crystal & system & theory & remark & segregation energy from the tenth atomic layer to the second atomic layer (negative if favourable) [eV] & segregation energy from the tenth atomic layer to the fourth atomic layer (negative if favourable) [eV] & segregation energy from the tenth atomic layer to the sixth atomic layer (negative if favourable) [eV] & segregation energy from the tenth atomic layer to the eighth atomic layer (negative if favourable) [eV] \\
\hline
H:GaP(001)-2×2 & neutral Mg atom on Ga's site, one H atom per surface dimer, 1.18 nm² supercell & HSE06-D3(BJ)//r²SCAN+rVV10 & r2SCAN+rVV10 missed its lab check & -0.55 & -0.42 & 0.01 & -0.06 \\